First-principles data

Formula, Case, Functional, Remark, Result
low-density amorphous structure of InGaZnO4 at 4.75 grams per cubic centimetre, "Ga atom (bonded to 4 O at 1.80 to 1.89 Å), quenched, defect-free, sample ID 3", LAK on r2SCAN geometries, such values missed their lab check; a learned potential made the glass, quadrupole coupling C_Q of ⁷¹Ga 24.2 MHz
fluorinated (-111) surface of monoclinic ZrO2 with 18.0 F atoms per nm², "etch step *ZrF5 + *O + HF(g) + H2O(g) → *ZrF5-F + *O-H + H2O(g) (HF splitting its H-F bond over ZrF5 and O, with H2O as the proton's relay), surface unit cell of 1.33 nm²", rev-vdW-DF2//r2SCAN+rVV10, "not checked against measurements; a barrierless path may exist; a higher saddle may lie on the way; other bonds change too; the saddle covers only a later part of the step; the saddle may be that of another motion; the surface is metastable, as it has a lower form", "activation barrier (from the start of the path) 1.20 eV; transition-state energy (relative to the separated reactants) -0.50 eV; overall barrier (largest rise from any state to a later one, desorption included) 1.92 eV"
interstitial H near the a-HfO2/a-Al2O3 interface, "1.9 Å inside a-Al2O3 from interface 2, coordinated by 1 O (q = +1) or 2 Hf (q = -1)", HSE06, "one site in one model; the H stays a proton, with its electrons on the stack's own atoms; this method missed its lab check", isotropic Hf-177 hyperfine coupling of the atom with the most spin (charge state 0) 6.1 MHz
In2O3 with an amorphous structure, "O atom (bonded to 3 In; 2.63 Å from the defect) at an O vacancy (charge +2; the missing O was bonded to 4 In; nearest metals In at 2.2 Å, In at 2.3 Å, In at 2.3 Å, In at 2.7 Å and In at 3.6 Å)", r²SCAN, "not checked against measurements; a learned potential made the glass; includes a lasting rearrangement of the glass; without the cell's charged background, about 0.2 eV higher per unit of positive charge; with the core hole its sign may differ", initial-state O 1s binding-energy shift (relative to its element's mean in the defect-free film) -0.07 eV; initial-state O 1s binding-energy shift (relative to the same atom without the defect) -0.06 eV